DFT results

SnPbTi2O6 (I4mm) / DFT (r2SCAN) / volume 13.3 Å³/atom
YHf5N6 (C2/m), (010) surface, 4.8 Å film / HSEsol / calculated band gap 0.00 eV
β-RbCrCl3(110) surface, 12.0 Å thick / hybrid DFT (HSE06) (remark: not the ground state) / ionization potential 5.15 eV
CsNa2Bi (Pmmn), Ge substituting for Bi, 25% Ge / DFT-LDA / calculated gap between filled and empty levels 0.000 eV
lanthanum ruthenium boride LaRu2B2 (Fddd), (010) surface, 9.1 Å thick / r²SCAN+SOC / density of states within about 0.2 eV of the Fermi level 0.563 states/eV per atom
intermetallic La3Ag3Zn8 (C2/m), Ba-for-La substitution (site 1 of 2), 1 out of 6 / vdW-DF / density of states within about 0.4 eV of the Fermi level 0.526 states/eV per atom
copper scandium aluminum selenide Cu2ScAlSe4 (Fmm2) / r²SCANh / calculated band gap 2.11 eV
iron trigallide (P4_2/mnm) / PBEsol+DMFT / largest lasting moment of a d shell in the paramagnet 0.000 μB / largest instantaneous moment of a d shell 1.670 μB